Calculated properties

A Hf-for-vanadium substitution (Hf_V) in NaAgV2O4F4 [P2/c, monoclinic] (1 in every 8 substituted) was studied in DFT-HSE06, where its a equals 10.41 Å, its unit cell dimension b equals 6.005 Å, its c-axis length equals 5.006 Å, its mean dopant-site bond length (CN = 5) equals 2.030 Å and its relative change in volume per atom equals 1.440 %.
A Sb-for-Si substitution (Sb_Si) in Cu2SiTe3 [Fdd2, orthorhombic] (1 in every 4 substituted) was studied in DFT-r2SCAN, where its a equals 8.433 Å, its unit cell dimension b equals 25.37 Å, its c-axis length equals 12.02 Å, its mean dopant-site bond length (CN = 4) equals 2.913 Å and its relative change in volume per atom equals 2.805 %.